Simulation summary

We ran r2SCAN+rVV10 on rhombohedral FeHfNS2 in R-3m, rhombohedral and found that its largest atomic moment is 3.29 μB, its magnetisation is 0.00 T and its lead of parallel spins over the best other order is -56 meV per magnetic atom.